cubic Laves phase Pd₂Sr, neutral Pd vacancy defect, Pd-rich environment, 24 atoms per supercell by PBE => E_f 1.7 eV
Ca₂N (R3̄m), (112̄0) surface plane, film thickness 7.1 Å by r²SCAN => specific surface energy 0.9 J/m2
BiSbSeTe₂ (C2/m), two-dimensional structure, 1-layer-thick film by PBE+D3(BJ) => cleavage energy Ecl 0.4 J/m2
ZnMg₂O₃ (P3̄m1), Sb replacing Zn, 1 in every 6 substituted by vdW-DF-C09 (remark: doubtful: it includes the strain energy of another functional's geometry) => ΔE_sub 4.2 eV